Computed values

Q: What does transition-state theory on r2SCAN+rVV10 give for the reaction O-H* + O-SiMe(OMe)2* → (O)2SiMe(OMe)* + MeOH (later ligand exchange; following O-H* + SiMe(OMe)3 → O-SiMe(OMe)2* + MeOH; the grafted Si is bonded to one O of the surface) on OH-terminated amorphous SiO₂ (4.1 OH nm⁻²) (computational cell spanning 1.45 nm^2) (remark: this method missed its lab check on barriers; one patch of a glass that a learned potential made)?
A: The log10 of the barrier-crossing rate constant (k in s⁻¹) at 100 °C is -2.5, the log10 of the barrier-crossing rate constant (k in s⁻¹) at 200 °C is 0.4, the log10 of the barrier-crossing rate constant (k in s⁻¹) at 300 °C is 2.3 and the log10 of the barrier-crossing rate constant (k in s⁻¹) at 400 °C is 3.7.

Task: estimate the HSE06 result for Pd on Zr's site in monoclinic ZrO2 (P21/c) (charge -3, spin 1/2, about C1 symmetry, nucleus: Zr with 7 O at 2.06 to 2.32 Å, 2.93 Å from the atom with the most spin).
Answer: N↑ − N↓ in the atom's Voronoi cell -0.004 electrons, integrated s spin density inside the atomic PAW sphere -0.001 electrons and atomic d spin population ρ_d (PAW sphere) -0.003 electrons

Q: What does r2SCAN give for a N–Ca defect pair (N_O–Ca_Hf) in monoclinic HfO₂ (P2₁/c) (ground-state structure at each charge state q) (remark: the supercell may bias an open shell's anisotropy; not checked against measurements)?
A: The dΔE_f/dε for (001) in-plane biaxial strain (positive in tension), q = +2, ε_F = 0 at the VBM is -206 meV/% and the strain derivative of the defect formation energy under uniaxial tension along [100], charge state +2, Fermi level at the VBM is -48 meV/%.

Q: What does RPBE on r2SCAN geometries give for Be on Ru's site in amorphous Ru70Ta30 (mean over sites) (remark: not checked against measurements; a learned potential made the glass; some hops differ from the host atom's; sites were chosen for an easy hop of the host's atom)?
A: The vacancy binding energy, E_b, with a neighbouring Ru vacancy (positive if attractive) is 0.00 eV.

Task: estimate the r2SCAN on HSE06 geometries result for Li on Ga's site next to Zn on Ga's site in wurtzite GaN (P63mc) (charge -1, spin 1, about Cs symmetry, nucleus: Li with 4 N at 1.94 to 2.28 Å, part of the defect, 2.28 Å from the atom with the most spin).
Answer: isotropic hyperfine constant a(⁷Li) -6.36 MHz, anisotropic ⁷Li hyperfine constant b (A∥ = a + 2b) -1.47 MHz, ⁷Li quadrupole coupling constant (QCC) 0.33 MHz and N↑ − N↓ in the atom's Voronoi cell 0.053 electrons

Q: What does r2SCAN ΔSCF on r2SCAN+rVV10 geometries give for a surface Ir atom (bonded to H and 9 Ir; 1.2 Å below the adsorbate-free surface's top heavy atom) beside intact adsorbed SiH2(NMe2)2 on p(2×2)-O/Ir(111) (0.25 ML, fcc hollow) (0.98 nm⁻² coverage) (remark: its lab check passed, but had no case like this; at best metastable, as a reacted form is lower)?
A: The Ir 4f7/2 BE (vs. E_F, one-point calibration to experiment) is 60.45 eV, the ΔE_B(Ir 4f7/2) relative to the substrate line is -0.36 eV, the initial-state Ir 4f7/2 chemical shift referenced to the substrate signal is -0.47 eV and the final-state contribution to the Ir 4f7/2 core-level shift relative to the substrate peak is 0.11 eV.

Q: What does LAK on r2SCAN geometries give for an O atom (bonded to 1 In, 1 Ga and 1 Zn; 2.97 Å from the defect) at an O vacancy holding one H (charge +1; as H on metal; the missing O was bonded to 2 In and 2 Zn; nearest metals Zn at 2.0 Å, In at 2.3 Å, In at 2.3 Å, Zn at 3.0 Å and Zn at 3.1 Å) in amorphous InGaZnO_x (In/Ga/Zn molar ratio 2/1/3) (remark: such values missed their lab check; a learned potential made the glass)?
A: The ¹⁷O QCC (C_Q) is 4.81 MHz.

Task: estimate the RPBE//rev-vdW-DF2 result for the reaction Al(CH3)2ClI* → Al(CH3)2I* + Cl* on Al-terminated D023-ZrAl3(110) (remark: this method puts whole depositions too far uphill).
Answer: ΔE of reaction with adsorbates at infinite separation -0.07 eV

Task: estimate the LAK on r2SCAN geometries result for the metal atom (of those within 4 Å) whose 1s level changes most at interstitial H (charge +1) in amorphous indium zinc oxide with an atomic In:Zn ratio of 1:3 (remark: such values missed their lab check, which had only other elements; a learned potential made the glass; some sites include a lasting rearrangement of the glass).
Answer: site-averaged magnitude of C_Q for ¹¹⁵In (6 sites with In in that position) 202 MHz, ¹¹⁵In C_Q magnitude (min. of 6 In sites) 35 MHz, upper end of the range of ¹¹⁵In C_Q magnitudes at 6 indium sites 291 MHz, standard deviation (1σ) of the magnitude of the ¹¹⁵In quadrupolar coupling constant C_Q over 6 In sites 91 MHz, average absolute ¹¹⁵In quadrupole coupling constant C_Q for the 3 sites where In is bonded to 5 O 226 MHz and average absolute ¹¹⁵In quadrupole coupling constant C_Q for the 3 sites where In is bonded to 6 O 177 MHz

Q: What does RPBE//rev-vdW-DF2 give for the dissociation of adsorbed (CH₃)₂NNH₂ to adsorbed CH₃N(CH₂)NH₂ and H on Ru(0001) with 2.5 preadsorbed acetylacetonate ligands per nm² (1.59 nm² cell, acac: acetylacetonate) (remark: any barrier to entering the layer is left out)?
A: The TS energy vs. gas-phase reactant is 0.80 eV.

Task: estimate the HSE06 + transition-state theory with r2SCAN prefactors result for O-site vacancy in the amorphous phase of In₂O₃ (structure 2, 180 atoms per cell) (remark: a learned potential made the glass; not checked against measurements; corrected for the glass's own relaxation).
Answer: lg(D / cm² s⁻¹) at 100 °C for q = +2 -18.5, lg(D / cm² s⁻¹) at 200 °C for q = +2 -14.7, lg(D / cm² s⁻¹) at 300 °C for q = +2 -12.2 and lg(D / cm² s⁻¹) at 400 °C for q = +2 -10.5

Task: estimate the transition-state theory on ωB97M-V//r2SCAN+rVV10 result for the reaction Si-H* + ZrCp(NMe2)3 → Si-Zr(C5H5)(NMe2)2* + HNMe2 (ligand exchange on a hydrogen-ended surface) on Si₀.₅Ge₀.₅(100)-(2×1) slab whose dimer atoms each carry one H (1.22 nm² simulation cell) (remark: not checked against measurements; a lower path may exist; one random arrangement of the alloy).
Answer: log10 of the rate constant in s⁻¹ from the adsorbed state at 100 °C 2.8, log10 of the rate constant in s⁻¹ from the adsorbed state at 200 °C 4.8, log10 of the rate constant in s⁻¹ from the adsorbed state at 300 °C 6.2 and log10 of the rate constant in s⁻¹ from the adsorbed state at 400 °C 7.1

Task: estimate the r2SCAN result for interstitial C at the Σ5 (310)[001] symmetric tilt grain boundary in bcc Mo (0.31 nm² of boundary per C atom, tensile test along the boundary normal at T = 0 K, in-plane lattice constants held fixed, 52-site bicrystal, shortest in-plane dimension 5.2 Å, boundary separation 13 Å, zero strain at the length of the solute-free bicrystal) (remark: not fully relaxed).
Answer: radius of the largest cavity at a strain of 15%, from its centre to the nearest nucleus 2.4 Å and max. lateral slip, neighbouring atoms, 15% strain 0.8 Å

Task: estimate the DD-r2SCAN result for a P–As defect pair (P_C–As_Si) in 4H-SiC (h site of C, k site of Si, net magnetization 0 μB in the +2 charge state and 1 μB in the +1 charge state, +2 charge state in a metastable structure) (remark: the same atoms are lower as another defect; one charge is never the lowest (negative U); the pair isn't bound at some charges; from an extrapolated curve; such barriers missed their lab check, and real ones can be far lower).
Answer: classical electron-capture energy barrier from the crossing of the configuration-coordinate curves, initial charge +2 0.09 eV, Marcus barrier height for electron trapping at the defect with charge +2 0.02 eV and hole capture barrier from Marcus theory (initial charge state +1) 1.51 eV

Task: estimate the harmonic transition-state theory on optB88-vdW//rev-vdW-DF2 result for the reaction SiH3F* → SiH3* + F* on Ni/Si-terminated NiSi(010) (axes b < a < c) (remark: the same calculation in rev-vdW-DF2 missed its lab check on barriers; a pose with a barely broken bond is lower).
Answer: log10 of the site-normalized backward rate constant in s⁻¹ at unit coverages, 300 °C 2.6

Q: What does r2SCAN give for a F–C defect pair (F_O–C_Al) in alpha-Al₂O₃ (charge +3, C1 symmetry, local vibrational mode: the 2nd highest of 3)?
A: The fractional contribution of the defect's carbon atom to the kinetic energy of the mode is 0.75, the highest single-atom kinetic energy fraction of the mode among 3 O neighbors at 1.30 Å from the defect C atom is 0.14, the KE(O)/KE(mode) for O at 1.30 Å from defect C (2nd highest ratio of 3 such atoms) is 0.06, the fraction of the mode's kinetic energy on an O atom 1.30 Å from the defect's C (3rd largest fraction among 3 such atoms) is 0.03 and the inclination to the c axis of the motion of the carbon atom in the defect is 88 °.

Task: estimate the rev-vdW-DF2 result for the reaction Ni(CH2CHCH2)(Cp)* → Ni(cyclo[CCHCHCHCH])(CH2CHCH2)* + H* on Ni-terminated δ-Ni2Si(100) (axes b < a < c) precovered with 22.9 Ni per nm² (periodic surface cell of 1.05 square nanometres) (remark: this method missed its lab check on clean surfaces' barriers; an adsorbate's ring lies on the surface, and has nearly left its metal; an adsorbed state may be short-lived; the program warned about an electronic state).
Answer: activation barrier relative to the adsorbed reactant 0.71 eV

Task: estimate the r2SCAN-D4//ωB97X-D3(BJ) result for the gas-phase dissociative ionization e⁻ + LaH(OiPr)2 → LaH(OiPr)⁺ + OiPr + 2 e⁻ (remark: not checked against measurements).
Answer: thermochemical reaction threshold ΔE(0 K) 9.70 eV

Q: What does r2SCAN give for a Zn atom (bonded to 3 O; to 4 O without the defect; 1.69 Å from the defect) at an O vacancy with one H 2.4 Å away (charge -1; as H on metal; the missing O was bonded to 1 Ga and 2 Zn; the metals nearest to the vacant site are Ga at 1.4 Å, Zn at 1.6 Å, Zn at 1.7 Å, Ga at 3.3 Å and Ga at 3.4 Å) in amorphous gallium zinc oxide with an atomic Ga:Zn ratio of 1:1 (remark: not checked against measurements; a learned potential made the glass; metals trap two of the electrons; without the cell's charged background, about 0.2 eV higher per unit of positive charge; with the core hole its sign may differ)?
A: The initial-state chemical shift of the Zn 1s binding energy from its mean in the defect-free film is 0.44 eV and the initial-state zinc 1s core-electron binding energy minus that of the same atom without the defect is 0.67 eV.

Task: estimate the r2SCAN+rVV10 on r2SCAN geometries result for an extra Ag atom in borosilicate glass with four B to 15 Si (charge 0, mean over cells) (remark: not checked against measurements; the glass is a bond-switching model).
Answer: overall barrier to travel 10 Å from the most stable position 0.35 eV

Q: What does r2SCAN+rVV10 on rescaled rev-vdW-DF2 geometries give for atomic H on the Mo/Si-terminated tetragonal MoSi2(110) surface (hydrogen coverage of 1.9 nm⁻², most stable position) (remark: the same calculation in rev-vdW-DF2 missed its lab check on pure metals)?
A: The E_ads(H) vs. ½ H₂(g) (exothermic if < 0) is -0.30 eV.

Q: What does PBE0-D3(BJ)/SMD//B3LYP-D4 give for Si-Cl scission by HF₂⁻ (aq., Si(SiH₃)₃-Cl cluster for post-halogen-etch Si) (1 extra explicit H2O, 1 M etchant, associative mechanism) (remark: this method missed its lab check; with so few waters the separated reactants lie too high, so the etchant seems too reactive)?
A: The G_rel of the reactant complex (RC) at 25 °C, with the infinitely separated reactants set to zero is 23.8 kJ/mol, the first transition-state free energy referenced to the reactants at infinite separation (silicon–fluorine bond formation, 25 °C) is 27.2 kJ/mol, the G(adduct intermediate) − G(separated reactants) at 25 °C is 0.3 kJ/mol and the relative free energy of the product complex (PC) at 25 °C, with the sum of the isolated reactants set to zero is -11.1 kJ/mol.

Q: What does optB88-vdW//rev-vdW-DF2 give for the reaction Al(iPr-amd)(C2H5)2* → Al(C2H5)2* + iPr-amd* on Al/Cu-terminated η2-CuAl(001) (axes b < c < a) (iPr-amd: N,N'-diisopropylacetamidinate) (remark: this method puts whole depositions too far uphill)?
A: The ΔE of reaction with adsorbates at infinite separation is -0.43 eV.

Q: What does HSE06-D3(BJ)//r2SCAN+rVV10 give for the etch reaction CoCl2(s) + 2 HNMe2(g) → Co(NMe2)2(g) + 2 HCl(g) of solid CoCl₂ (R-3m) (remark: only r2SCAN+rVV10 has a lab check's verdict)?
A: The ΔE_rxn per atom removed (overall reaction) is 4.72 eV.

Task: estimate the r2SCAN on HSE06 geometries result for a Bi-on-Zn substitution in wurtzite ZnO (charge +2, spin 1/2, about C3v symmetry, nucleus: Zn with 4 O at 1.93 to 2.08 Å, 2.08 Å from the atom with the most spin, mean of 3 alike).
Answer: ⁶⁷Zn quadrupolar coupling constant C_Q 23.5 MHz and N↑ − N↓ in the atom's Voronoi cell 0.003 electrons

Q: What does harmonic transition-state theory on optB88-vdW//rev-vdW-DF2 give for the reaction H2* + Br* → HBr* + H* on Si-terminated ZrSi2(021) (axes c < a < b) (remark: the same calculation in rev-vdW-DF2 missed its lab check on barriers)?
A: The lg(k_f/s⁻¹) at 200 °C, site-normalised, unit coverages is -0.8, the lg(k_f/s⁻¹) at 300 °C, site-normalised, unit coverages is 1.5, the lg(k_f/s⁻¹) at 400 °C, site-normalised, unit coverages is 3.2 and the log10 of the site-normalized backward rate constant in s⁻¹ at unit coverages, 300 °C is 10.0.

Q: What does HSE06-D3(BJ)//r2SCAN+rVV10 give for the reaction Ge2H6(g) → GeH3* + GeH3* (dissociative adsorption) at the two atoms of one dimer (bare Si and bare Si) on H-precovered Si₀.₇₅Ge₀.₂₅(001)-(2×1), reaction site excepted (2.41 nm² simulation cell) (remark: r2SCAN+rVV10 missed its lab check on barriers; a lower path may exist; a structure isn't fully relaxed; one random arrangement of the alloy)?
A: The ΔE‡ (from the adsorbed state) is 0.91 eV, the TS energy vs. separated reactants is 0.21 eV and the ΔE‡_overall, largest rise from any state to a subsequent one is 0.91 eV.

Q: What does optB86b-vdW on r2SCAN geometries give for Ca diffusing by the vacancy mechanism in tetragonal WSi₂ (I4/mmm) (substituting for Si, as a complex with a vacant Si site) (remark: not checked against measurements; may not be converged with the cell's size)?
A: The solute–vacancy binding energy (positive = attractive) is 0.82 eV.

Q: What does r2SCAN give for polar orthorhombic (Pca21) Hf₀.₅Zr₀.₅O₂ with Ba on 3.12% of the cation sites and compensating vacancies on 1.56% of the O sites (coherent with the (001) plane of the polar phase at 0% biaxial strain, in its own most stable orientation, one SQS supercell (Zr₁₆Hf₁₅BaO₆₃)) (remark: not checked against measurements)?
A: The smallest pseudocubic lattice constant is 5.054 Å, the intermediate pseudo-cubic cell parameter is 5.106 Å and the long-axis lattice parameter of the pseudocubic cell is 5.288 Å.

Q: What does r2SCAN give for Zr diffusing by the vacancy mechanism in cubic RuTi (Pm3̄m) (from substitutional Zr on the Ru sublattice plus an Ru vacancy, the most stable pair having Zr on an Ti site) (remark: a structure wasn't relaxed in its final electronic state)?
A: The zirconium Bader net charge in the minimum-energy state is 1.40 e, the local magnetic moment on Zr in the most stable configuration is 0.1 μB, the relaxation volume Ω_rel of the lowest-energy state is 6.1 Å³, the closest Zr-Ru contact in the lowest-energy structure is 2.67 Å and the closest Zr-Ti contact in the lowest-energy structure is 2.85 Å.

Task: estimate the optB88-vdW//rev-vdW-DF2 result for the reaction Cu(hfac)(cod)(g) + 3 Al(CH3)3(g) → CuAl2(s) + Al(hfac)(CH3)2(g) + cod(g) + 7/8 CH3CCH(g) + 35/8 CH4(g) (cod: 1,5-cyclooctadiene, hfac: hexafluoroacetylacetonate) (remark: this method missed its lab check, putting depositions too far uphill).
Answer: ΔE_el for the reaction -2.57 eV, free energy change of the reaction at 200 °C, 1 bar of each gas -3.91 eV, free energy change of the reaction at 300 °C, 1 bar of each gas -4.19 eV and free energy change of the reaction at 400 °C, 1 bar of each gas -4.46 eV

Task: estimate the LDA result for a bilayer of HfSSe (Se-Hf-S from the bottom) on GaSe sliding from AbbA BaC to AbbA CbA stacking (stacking listed bottom to top, anions in uppercase, layers strained to a common in-plane lattice constant) (remark: not checked against measurements).
Answer: lattice constant 3.663 Å, change in the electrostatic potential discontinuity, top-side minus bottom-side vacuum -70.5 mV, switchable P_2D (half the absolute change in vertical dipole per area) 0.312 pC/m, interlayer sliding barrier from the AbbA CbA stacking 25.94 meV per unit cell, sliding barrier per area (out of AbbA CbA stacking) 2.232 meV/Å² and sliding activation energy out of AbbA BaC stacking 6.60 meV per unit cell